First-principles data

Ti3AlC(110) on perovskite calcium stannate (010) by r2SCAN+rVV10 → shortest film–substrate distance 1.80 Å, interface dipole 0.12 eV
Ia-3d Y3Al5O12(110) on F-43m InAs(110) by r2SCAN+rVV10 with HSE06 band edges → valence band offset (Y3Al5O12 relative to InAs) -3.12 eV, conduction band offset (Y3Al5O12 relative to InAs) 2.83 eV